First-principles data

## VCsHP3O10 in C2/c, monoclinic
r²SCAN+U and HSE06 results
remark: has imaginary modes
high-frequency dielectric constant ε_∞: 2.57
n: 1.60
birefringence Δn: 0.051
below-gap reflectance: 0.054
electronic polarizability: 18.5 Å³ per formula unit
largest ω_LO among the polar modes: 1422 cm⁻¹

## MgMnF5 in P-1, at 300 K
r²SCAN+U results
median MFP of heat-carrying phonons: 6.5 nm
median group velocity of heat-carrying phonons: 2.9 km s⁻¹
median lifetime of heat-carrying phonons: 2.2 ps

## BiNb3P6O24 in R3, rhombohedral
r²SCAN results
remark: signs depend on the cell's orientation
EO coefficient r33: 1.73 pm/V
EO coefficient r11: -0.74 pm/V
EO coefficient r13: -0.48 pm/V
EO coefficient r22: -0.43 pm/V
EO coefficient r41: -0.30 pm/V
EO coefficient r51: 0.15 pm/V

## double perovskite Ba2MnMoO6 in Fm-3m
r²SCAN+U results
Ba root mean square displacement (1D RMSD) at 0 K: 0.037 Å
Mn root mean square displacement (1D RMSD) at 0 K: 0.042 Å
Mo root mean square displacement (1D RMSD) at 0 K: 0.031 Å
O root mean square displacement (1D RMSD) at 0 K: 0.062 Å

## strontium aluminum molybdenum oxide Sr3Al2MoO9 in P-3m1, trigonal, CB electrons
HSE06 + SOC results
Seebeck coefficient α for a doping density of 1e+18/cm³ at 900 K: -820 μV K⁻¹
Seebeck coefficient α for a doping density of 1e+19/cm³ at 900 K: -622 μV K⁻¹
Seebeck coefficient α for a doping density of 1e+20/cm³ at 900 K: -423 μV K⁻¹
Seebeck coefficient α for a doping density of 1e+21/cm³ at 900 K: -227 μV K⁻¹

## CdCl2-type NiI2
r²SCAN+U+rVV10 results
rms displacement of Ni along c at 298 K: 0.144 Å
r.m.s. amplitude of thermal vibration of Ni transverse to the c-axis at T = 298 K: 0.106 Å
rms displacement of I along c at 298 K: 0.136 Å
r.m.s. amplitude of thermal vibration of I transverse to the c-axis at T = 298 K: 0.111 Å

## SrSn2Cl6·5H2O in C2/c, monoclinic
r²SCAN+rVV10 results
root mean square displacement (RMSD) of O along the crystallographic a axis at 298 K: 0.150 Å
RMS atomic displacement (O, b axis, 298 K): 0.150 Å
rms displacement of O along c at 298 K: 0.165 Å
root mean square displacement (RMSD) of H along the crystallographic a axis at 298 K: 0.213 Å
RMS atomic displacement (H, b axis, 298 K): 0.224 Å
rms displacement of H along c at 298 K: 0.234 Å

## BPSe4 in I-4, tetragonal
HSE06 + SOC results
intrinsic σ/τ at 900 K: 2.2e-05 ×10¹⁸ per Ω m s

## Bi2Ba5OTe in P4/mmm, tetragonal, p-type carriers
r²SCAN + SOC results
remark: The undoped crystal's own electrons and holes change the coefficient by 10 μV/K or more up to 10¹⁸ per cm³ at 600 K and up to 10¹⁹ at 900 K, and the second set's often at heavier doping and lower temperature too. Those values hang on the gap, and on giving electrons and holes the same relaxation time. r2SCAN usually makes a gap too narrow. HSE06 gives these bands a gap of 0.39 eV
Seebeck coefficient α for a doping density of 1e+18/cm³ at 600 K: 182 μV K⁻¹
Seebeck coefficient α for a doping density of 1e+19/cm³ at 600 K: 212 μV K⁻¹
Seebeck coefficient α for a doping density of 1e+20/cm³ at 600 K: 65 μV K⁻¹

## IrAgTeO6 in P-31c, trigonal, at T = 300 K
r²SCAN results
κ_lat (a axis): 8.3 W/mK
phonon thermal conductivity along b: 8.3 W/mK
c-axis phonon thermal conductivity k_ph: 1.6 W/mK

## L21 SnHfPd2
r²SCAN results
peak center of the strongest Raman line: 91 cm⁻¹

## C6H12FeN8O8 in P-1
r²SCAN and r²SCAN+rVV10 results
high-frequency dielectric constant ε_∞: 3.69
ε_ionic: 1.34
n: 1.92
birefringence Δn: 0.694
below-gap reflectance: 0.099
electronic polarizability: 37.0 Å³ per formula unit

## yttrium titanium molybdenum oxide Y2TiMoO8 in I-4, tetragonal
r²SCAN results
remark: has imaginary modes
wavenumber of the most imaginary phonon mode: -20 cm⁻¹
largest phonon frequency in the Brillouin zone: 888 cm⁻¹
highest LO phonon frequency at Γ: 888 cm⁻¹

## YCu6O8Br in Fm-3m
r²SCAN results
mean onsite force constant of the yttrium atoms: 231 N/m
mean onsite force constant of the copper atoms: 253 N/m
mean onsite force constant of the bromine atoms: 23 N/m
mean onsite force constant of the oxygen atoms: 202 N/m

## MgCdZn2O4 in I-42m
r²SCAN results
remark: signs depend on the cell's orientation
piezoelectric coefficient d14: 15.6 pC/N
piezoelectric coefficient d36: 14.1 pC/N

## Ba5B4TeO14 in P4/mnc, tetragonal
r²SCAN results
vibrational Helmholtz free energy at 50 K: 82 meV per atom
vibrational Helmholtz free energy at 100 K: 79 meV per atom
vibrational Helmholtz free energy at 200 K: 67 meV per atom
vibrational Helmholtz free energy at 298 K: 48 meV per atom
vibrational Helmholtz free energy at 600 K: -43 meV per atom
vibrational Helmholtz free energy at 1000 K: -216 meV per atom